Calculated properties

Formula  Symmetry  System  Functional  Remark  Axial ¹⁹³Ir hyperfine coupling b (A∥ = a + 2b) [MHz]
α-quartz SiO2  P3221, #154  iridium interstitial, charge +1, spin 1, about C2 symmetry, nucleus: Ir with 2 O at 2.08 Å, part of the defect and with the most spin  PBEsol on HSE06 geometries  transition-metal guests' couplings missed their lab check; the orbital term is left out, and may be large; the isotropic part lacks core polarization  4.13